## AuIn$_{2}$ [P4/mmm]
DFT (PBEsol) results
remark: doubtful
⟨v$_{F}$⟩: 10.14 10⁵ m/s

## Lu$_{3}$Zr [Pm$\bar{3}$m]
hybrid DFT (HSE06) results
remark: doubtful
⟨v$_{F}$⟩: 2.142 10⁵ m/s

## Heusler ZrPd2Al [Fm-3m], +3% biaxial strain in the (001) plane
hybrid DFT (HSE06) results
⟨v$_{F}$⟩: 4.813 10⁵ m/s
strain energy E$_{s}$: 10.34 meV/atom
average in-plane stress (σ$_{xx}$ + σ$_{yy}$)/2 (tensile > 0): 3.872 GPa

## CaGe [Cmcm]
r²SCAN-L results
remark: doubtful
⟨v$_{F}$⟩: 3.770 10⁵ m/s

## TaW$_{2}$Ru [F$\bar{4}$3m]
LAK results
remark: doubtful
⟨v$_{F}$⟩: 4.219 10⁵ m/s

## silver indium telluride [R$\bar{3}$m], fixed AgBiTe$_{2}$ cell
DFT (LDA) results
⟨v$_{F}$⟩: 6.134 10⁵ m/s

## MoPt [P2$_{1}$/m]
DFT (LDA) results
remark: doubtful
⟨v$_{F}$⟩: 4.027 10⁵ m/s

## TaMoW$_{2}$ [Fm$\bar{3}$m], fixed TaNbW$_{2}$ cell
DFT (PBEsol) results
remark: doubtful
⟨v$_{F}$⟩: 7.870 10⁵ m/s

## Mo$_{2}$RhIr [Pmmm]
DFT (PBEsol) results
⟨v$_{F}$⟩: 6.084 10⁵ m/s
Voigt–Reuss–Hill shear modulus: 183.1 GPa
Hill-averaged Young's modulus: 460.7 GPa
free-carrier plasma energy averaged over all directions: 7.185 eV
directionally averaged resistivity–mean free path product: 7.572 10⁻¹⁶ Ω m²
ν$_{H}$: 0.258

## TaNbAu$_{2}$ [P4/mmm], fixed TaNbPd$_{2}$ cell
TPSS results
remark: doubtful
⟨v$_{F}$⟩: 4.419 10⁵ m/s

## Ag$_{2}$ScGe [P4/mmm]
DFT (PBEsol) results
remark: doubtful
⟨v$_{F}$⟩: 4.971 10⁵ m/s

## B2 MnPd [Pm-3m], +2.4% biaxial strain in the (001) plane, other dimensions held
TM results
remark: not the ground state; doubtful
⟨v$_{F}$⟩: 5.282 10⁵ m/s
strain energy E$_{s}$: 13.79 meV/atom

## SiSn [R$\bar{3}$m], -1% [0001] uniaxial strain
DFT (PBEsol) results
remark: doubtful
⟨v$_{F}$⟩: 4.548 10⁵ m/s

## SrAlLaIn [P4mm]
LAK results
remark: doubtful
⟨v$_{F}$⟩: 4.903 10⁵ m/s

## AuGeAs2 [C2/m], at 20 GPa
DFT (r2SCAN) results
remark: doubtful
⟨v$_{F}$⟩: 10.54 10⁵ m/s

## WZrGe2 [P-6m2]
hybrid DFT (HSE06) results
⟨v$_{F}$⟩: 4.927 10⁵ m/s

## MgVPd$_{2}$ [P4/mmm]
DFT (r2SCAN) results
remark: doubtful
⟨v$_{F}$⟩: 3.608 10⁵ m/s

## copper(II) selenide [Pmmn], fixed CuTe cell
OFR2 results
remark: doubtful
⟨v$_{F}$⟩: 3.955 10⁵ m/s

## Nb2CrMn [Fm-3m]
HSEsol results
⟨v$_{F}$⟩: 4.963 10⁵ m/s

## TiTaWAl [F$\bar{4}$3m]
AM05 results
⟨v$_{F}$⟩: 1.935 10⁵ m/s

## MgIr$_{2}$Ga [P4/mmm]
DFT (r2SCAN) results
remark: doubtful
⟨v$_{F}$⟩: 9.728 10⁵ m/s

## ScLaAgCu [F$\bar{4}$3m]
r²SCAN+SOC results
remark: doubtful
⟨v$_{F}$⟩: 3.472 10⁵ m/s

## AgLa$_{2}$Y [P4/mmm]
DFT (r2SCAN) results
remark: doubtful
⟨v$_{F}$⟩: 2.907 10⁵ m/s

## AuCu [Pm$\bar{3}$m]
HSE12s results
remark: doubtful
⟨v$_{F}$⟩: 15.56 10⁵ m/s